r2SCAN gives an added Mo atom in a-Y2O3 (net charge +5, mean of per-cell minimum-energy sites) (remark: this method missed its lab check; a learned potential made the glass) a nearest-neighbor distance of Mo of 1.83 Å.
r2SCAN predicts that a single added Mo atom in borophosphosilicate glass of composition B:P:Si = 3:2:14 (net charge +3, mean of per-cell minimum-energy sites) (remark: this method missed its lab check; the glass is a bond-switching model) has a nearest-neighbor distance of Mo of 2.03 Å.